First-principles data

cubic Fe1 Ga1 Mn1 Ni1 [F-43m, cubic] / r²SCAN / electronic DOS in a window of about ±0.4 eV centered on the Fermi energy: 0.638 states/eV per atom / near-E$_{F}$ spin polarization: 52.77 % / highest spin moment of any atom: 3.181 Bohr magnetons
tetragonal In2 Zn1 Zr3 [P4/mmm, tetragonal] / OFR2 / electronic DOS in a window of about ±0.2 eV centered on the Fermi energy: 0.715 states/eV per atom
tetragonal Al1 Mn2 Si1 [P4/mmm, tetragonal] / GGA-PBEsol / bulk elastic modulus: 197 GPa
rhombohedral Li7 Nb1 O6 [R3, rhombohedral], Va$_{\mathrm{Li}}^{0}$ (site 2 of 3), 28-atom cell / r²SCAN / net spin magnetic moment per cell: 1 Bohr magnetons / highest spin moment of any atom: 0.473 Bohr magnetons
YCuPb [P63mc] / HSE03 / theoretical band gap: 0.00 eV
monoclinic As4 Hf2 Pd4 Ti1 [Pm, monoclinic], Te$_{\mathrm{As}}$ (next to 2 Hf, 4 Pd and 1 Ti), 1 in 16 / r²SCAN / a: 6.509 Å / lattice parameter b: 3.875 Å / lattice parameter c: 7.689 Å / mean distance between the dopant and its 7 nearest neighbours: 2.798 Å / lattice volume change on a per-atom basis: 1.002 %
hexagonal Nb2 Ti1 Zn6 [P6/mmm, hexagonal], Ti$_{\mathrm{Nb}}^{0}$, 27-atom cell, from the pure elements / OFR2 (remark: doubtful: it includes the strain energy of another functional's geometry) / defect formation enthalpy ΔH$_{f}$: -0.46 eV
orthorhombic Mg3 Pt4 Zn1 [Fmmm, orthorhombic] / MACE-MPA-0 (machine-learned potential) / V/N: 15.5 Å³ per atom
monoclinic As6 Co1 Pd1 [C2/m, monoclinic], P$_{\mathrm{As}}$ (site 3 of 4), 1 in 24 / HSE / electronic DOS in a window of about ±0.4 eV centered on the Fermi energy: 0.293 states/eV per atom
orthorhombic Cl3 Rb1 Sn1(010) slab [Amm2, orthorhombic], 15.2 Å film / PBEsol+D3 (remark: doubtful: the cells may differ in a second way, such as a distortion that only some of them made, so their differences needn't come from the stated change) / theoretical band gap: 2.18 eV
Zr2TiVS8 [P-3m1] / PBEsol+DMFT / highest long-lived on-site d-electron moment in the paramagnetic (PM) phase: 0.931 Bohr magnetons / largest unscreened (instantaneous) d-shell local moment: 1.899 Bohr magnetons
tetragonal Hf2 Mg1 Pd9 [P4/mmm, tetragonal] / TASK / electronic DOS in a window of about ±0.4 eV centered on the Fermi energy: 0.437 states/eV per atom
hexagonal Co1 Ga3 La3 Sn2(10-10) slab [P-62m, hexagonal], 6.4 Å film / r²SCAN / average distance from each atom to its closest neighbor: 2.712 Å / extent of the slab's atomic coordinates along the surface normal: 4.724 Å / minimum interatomic distance: 2.515 Å
trigonal Co1 Cu3 Ni4(11-20) slab [P3m1, trigonal], 6.2 Å film / SOGGA (remark: doubtful: it includes the strain energy of another functional's geometry) / surface energy γ: 2.55 J/m2
trigonal Ac1 H1 Li1 Sb1 [P3m1, trigonal], Va$_{\mathrm{Ac}}^{0}$, 32-atom cell / r²SCAN+D4 (remark: doubtful) / net spin magnetic moment per cell: 0.000 Bohr magnetons / highest spin moment of any atom: 0.000 Bohr magnetons
rhombohedral C5 Cr1 Hf1 Ti3 [R3m, rhombohedral], Hf$_{\mathrm{Cr}}^{0}$, 40-atom cell, from the pure elements / GGA-PBEsol / defect formation enthalpy ΔH$_{f}$: -1.46 eV